Computed values

Crystal & Symmetry & Theory & Calculated electronic band gap [eV] \\
\hline
Ti$_{2}$N & R$\bar{3}$m & HSE06 & 0.00 \\